DFT results

DFT-PBEsol gives the band of the C-H stretch of CH bonded to two C and Ru (5 modes per cell) at the reacting site after the step O-H* + RuCpEt(CO)2 → O-Ru(C5H5)(CO)2* + C2H6 on SiO₂(101) (α-cristobalite, 4.9 single silanols/nm²) (1.6 nm² surface cell) (remark: such values missed their lab check in r2SCAN+rVV10; the product may have lower forms) an intensity-weighted harmonic frequency ΣI_iω_i/ΣI_i of 3158 cm^-1.